DFT results

Calculations on MgCu2-type YPt2 with CHGNet 0.3.0 (machine-learned potential) yield a lowest optical phonon at the zone centre (negative if imaginary) of -38.94 cm⁻¹.
With PBEsol, we obtain for ordered In0.5Ga0.5Te [I4/mcm] (+2.4% (001) biaxial strain) a lowest optical phonon at the zone centre (negative if imaginary) of -31.11 cm⁻¹.
With Stillinger-Weber (force field), we obtain for CdZnSeTe [P3m1] a lowest optical phonon at the zone centre (negative if imaginary) of 69.04 cm⁻¹.
Calculations on MoSSe [P-6m2] (+1% (0001) biaxial strain) with PBE+D3(BJ) yield a lowest optical phonon at the zone centre (negative if imaginary) of 31.55 cm⁻¹.
Calculations on half-Heusler titanium cobalt antimonide [F-43m] with r2SCAN yield a lowest optical phonon at the zone centre (negative if imaginary) of 237.0 cm⁻¹.
With MACE-MPA-0 (machine-learned potential), we obtain for BVSi2 [R3m] a lowest optical phonon at the zone centre (negative if imaginary) of 167.6 cm⁻¹.
Calculations on Ga2AlSbAs2 [P3m1] with vdW-DF-C09 yield a lowest optical phonon at the zone centre (negative if imaginary) of 48.39 cm⁻¹.
With GFN1-xTB (tight binding), we obtain for W3ZrS3Se5 [P3m1] a lowest optical phonon at the zone centre (negative if imaginary) of 13.95 cm⁻¹.
Calculations on Ca2SnTiO6 [Pmm2] with rigid-ion Morse (force field) (remark: doubtful) yield a lowest optical phonon at the zone centre (negative if imaginary) of 72.10 cm⁻¹.
Calculations on w-indium nitride (+0.5% (11-20) biaxial strain) with GFN1-xTB (tight binding) yield a lowest optical phonon at the zone centre (negative if imaginary) of 68.11 cm⁻¹.
Calculations on 2H-silver gallium oxide [P63/mmc] with PET-OMat-S (machine-learned potential) yield a lowest optical phonon at the zone centre (negative if imaginary) of 35.15 cm⁻¹.
With PBE+D3(BJ), we obtain for ZnSe [P4/nmm] (+3% biaxial strain in the (001) plane, other dimensions held) a lowest optical phonon at the zone centre (negative if imaginary) of 72.84 cm⁻¹.
Calculations on calcium nitride fluoride [P-3m1] with PBE yield a lowest optical phonon at the zone centre (negative if imaginary) of -56.37 cm⁻¹ and a mean electronic relative permittivity of 4.538.
With SevenNet-0 (machine-learned potential), we obtain for TiTaAl4 [Imma] a lowest optical phonon at the zone centre (negative if imaginary) of 61.21 cm⁻¹.
With PBEsol, we obtain for RbTl2Bi [Fm-3m] a lowest optical phonon at the zone centre (negative if imaginary) of 60.08 cm⁻¹.
Calculations on ordered Sc0.5In0.5N [P4/mmm] (+2% strain applied along the [001] axis) with r2SCAN yield a lowest optical phonon at the zone centre (negative if imaginary) of 158.2 cm⁻¹.
With PET-OMAD-S (machine-learned potential), we obtain for B13C2 [R-3m] a lowest optical phonon at the zone centre (negative if imaginary) of 362.5 cm⁻¹.
With PBE, we obtain for Sc3In2GaN6 [R3] a lowest optical phonon at the zone centre (negative if imaginary) of 104.1 cm⁻¹, a mean electronic relative permittivity of 6.894 and a long-wavelength refractive index (mean over directions) of 2.626.
With MACE-MPA-0 (machine-learned potential), we obtain for Zr2Ga [I4/mcm] (on the lattice of Zr2Ni) a lowest optical phonon at the zone centre (negative if imaginary) of 97.69 cm⁻¹.
Calculations on ordered In0.5Ga0.5N [P3m1] (+2% biaxial strain parallel to (0001), zero out-of-plane strain) with GFN1-xTB (tight binding) yield a lowest optical phonon at the zone centre (negative if imaginary) of 79.83 cm⁻¹.
With LDA, we obtain for Pb3Si2C [I-4m2] a lowest optical phonon at the zone centre (negative if imaginary) of 35.12 cm⁻¹.
With WC, we obtain for a 2D sheet of zirconium silicon telluride (remark: doubtful: differences from other cells or methods may come from unequal k-meshes, smearings or other settings) a lowest optical phonon at the zone centre (negative if imaginary) of 65.77 cm⁻¹.
With LDA, we obtain for In4GaNAs4 [I4mm] a lowest optical phonon at the zone centre (negative if imaginary) of -218.9 cm⁻¹.
Calculations on CdHgS2 [R3m] with WC yield a lowest optical phonon at the zone centre (negative if imaginary) of 27.63 cm⁻¹.
Calculations on lanthanum yttrium oxide [P3m1] (+3% (0001) biaxial strain) with PET-MAD-S 1.6 (machine-learned potential) yield a lowest optical phonon at the zone centre (negative if imaginary) of 106.7 cm⁻¹.
With PET-MAD-S 1.6 (machine-learned potential), we obtain for a sheet of CdI2 a lowest optical phonon at the zone centre (negative if imaginary) of 50.57 cm⁻¹.
With PBE+D3(BJ), we obtain for trigonal Te [P3121] a lowest optical phonon at the zone centre (negative if imaginary) of 81.59 cm⁻¹.
With PBE, we obtain for zinc telluride [F-43m] (-3% strain applied along the [110] axis) a lowest optical phonon at the zone centre (negative if imaginary) of 169.2 cm⁻¹.
Calculations on PbZnSeTe [R3m] with vdW-DF yield a lowest optical phonon at the zone centre (negative if imaginary) of 22.77 cm⁻¹.
With r2SCAN, we obtain for calcite-type scandium borate [R-3c] (constrained to the InBO3 lattice) a lowest optical phonon at the zone centre (negative if imaginary) of 201.7 cm⁻¹.
With PBEsol+D3(BJ), we obtain for ordered AlAs0.5Sb0.5 [R3m] (shear strain of +3.6% between the [0001] and [1-100] directions) a lowest optical phonon at the zone centre (negative if imaginary) of 54.34 cm⁻¹.
Calculations on ordered W0.5Mo0.5 [P4/mmm] (constrained to the WRu lattice) with PET-MAD-S 1.6 (machine-learned potential) yield a lowest optical phonon at the zone centre (negative if imaginary) of 166.4 cm⁻¹.